Simulation summary

compound & space group & case & method & result \\
\hline
Zr$_{4}$N$_{3}$ & I4/mmm & (001) facet, terminated by Zr$_{2}$N over Zr and, on the other side, terminated by Zr over 2 N & DFT (r2SCAN) & surface energy averaged over both terminations 1.68 J/m²; average of the principal surface stresses (mean of both faces, tension positive) 3.8 N/m \\
BaSr(O$_{2}$)$_{2}$ & C2/m & (001) facet, terminated by O over Ba and, on the other side, terminated by SrO$_{2}$ over O & DFT (r2SCAN) & surface energy averaged over both terminations 0.50 J/m²; offset of occupied surface levels above the VB edge 0.55 eV; average of the principal surface stresses (mean of both faces, tension positive) 1.8 N/m \\
V5MoFe2 & I4/mmm & (101) surface, ending in V3Fe over V2MoFe and, on the other side, ending in V2MoFe over V3Fe & DFT (r2SCAN) & surface energy averaged over both terminations 2.68 J/m²; average of the principal surface stresses (mean of both faces, tension positive) 1.1 N/m \\
Ti$_{3}$B$_{2}$ & P4/mbm & (001) facet, terminated by 2 Ti over TiB$_{2}$ and, on the other side, terminated by TiB$_{2}$ over 2 Ti & DFT (r2SCAN) & surface energy averaged over both terminations 2.68 J/m²; average of the principal surface stresses (mean of both faces, tension positive) 3.1 N/m \\
Sc$_{5}$SeS$_{5}$ & C2/m & (001) facet, terminated by S over Sc, S and Sc and, on the other side, terminated by Sc over S & DFT (r2SCAN) & surface energy averaged over both terminations 0.98 J/m²; average of the principal surface stresses (mean of both faces, tension positive) 0.4 N/m \\
La$_{2}$Ni$_{2}$Zn$_{3}$Al & Cm & (001) facet, terminated by half a layer of Zn over Zn and La and, on the other side, terminated by half a layer of Zn over LaNi & DFT (r2SCAN) & surface energy averaged over both terminations 1.28 J/m²; average of the principal surface stresses (mean of both faces, tension positive) 0.7 N/m \\
HgIn$_{4}$As$_{4}$Se & R3m & (0001) facet, terminated by half a layer of Hg over As and, on the other side, terminated by half a layer of Hg over Se & r²SCAN+rVV10 & surface energy averaged over both terminations 0.77 J/m²; average of the principal surface stresses (mean of both faces, tension positive) 0.6 N/m \\
YNiAl$_{4}$ & Cmcm & (010) facet, terminated by 2 Al over Al and, on the other side, terminated by Al over Y & DFT (r2SCAN) & surface energy averaged over both terminations 1.54 J/m²; average of the principal surface stresses (mean of both faces, tension positive) 0.7 N/m \\
ZrIn3 & I4/mmm & (101) surface, ending in In over In and Zr and, on the other side, ending in In over Zr & DFT (r2SCAN) & surface energy averaged over both terminations 1.19 J/m²; average of the principal surface stresses (mean of both faces, tension positive) 1.2 N/m \\
Dy$_{3}$InS$_{6}$ & Pnnm & (110) facet, terminated by In$_{2}$S$_{3}$ (out of In$_{2}$S$_{4}$) over S and, on the other side, terminated by S (out of In$_{2}$S$_{4}$) over S & DFT (r2SCAN) & surface energy averaged over both terminations 0.79 J/m²; offset of occupied surface levels above the VB edge 0.76 eV; average of the principal surface stresses (mean of both faces, tension positive) 1.1 N/m \\
LaCr$_{4}$Al$_{8}$ & I4/mmm & (100) facet, terminated by Al over Al and 4 Cr and, on the other side, terminated by LaAl$_{4}$ over Al & DFT (r2SCAN) & surface energy averaged over both terminations 1.41 J/m²; average of the principal surface stresses (mean of both faces, tension positive) 1.0 N/m \\
Zn2GeSiAs4 & I-4 & (001) surface, ending in half a plane of ZnGe over 2 As & DFT (r2SCAN) & surface energy averaged over both terminations 1.02 J/m²; unoccupied surface-state depth (E$_{c}$ − E$_{ss}$) 0.64 eV; average of the principal surface stresses (mean of both faces, tension positive) 0.5 N/m \\
tetraarsenic triselenide & R-3m & (0001) facet, terminated by As over As and, on the other side, terminated by Se over As & r²SCAN+rVV10 & surface energy averaged over both terminations 0.18 J/m²; cleavage energy 22.8 meV/Å^2; average of the principal surface stresses (mean of both faces, tension positive) 0.8 N/m \\
6H-Ba$_{3}$FeIr$_{2}$O$_{9}$ & - & (0001) facet, terminated by Fe over 3 O and, on the other side, terminated by 3 O over Ba & DFT (r2SCAN) & surface energy averaged over both terminations 1.10 J/m²; average of the principal surface stresses (mean of both faces, tension positive) -0.8 N/m \\
tetragonal Nb$_{5}$Ge$_{3}$ & - & (112) facet, terminated by Nb over 4 Ge and, on the other side, terminated by Ge over 2 Nb & DFT (r2SCAN) & surface energy averaged over both terminations 2.02 J/m²; average of the principal surface stresses (mean of both faces, tension positive) 2.6 N/m \\
Cd$_{4}$TeSe$_{3}$ & P-43m & (100) facet, terminated by half a layer of Cd over 2 Se and, on the other side, terminated by half a layer of Cd over TeSe & r²SCAN+rVV10 & surface energy averaged over both terminations 0.52 J/m²; average of the principal surface stresses (mean of both faces, tension positive) 0.1 N/m \\